Calculated properties

Crystal & Space group & Functional & Result \\
\hline
post-aragonite SrCO3 & Pmmn & the RPA on two polymorphs & RPA correction to ΔE relative to the starting polymorph 0.0 meV/atom; E$_{RPA}$ − E$_{RPA}$(start) 0.0 meV/atom \\
clinoenstatite-type MgGeO$_3$ & - & the RPA on two polymorphs & RPA correction to ΔE relative to the starting polymorph 0.0 meV/atom; E$_{RPA}$ − E$_{RPA}$(start) 0.0 meV/atom; RPA lowering of the energy relative to the starting structure 0.0 meV/atom \\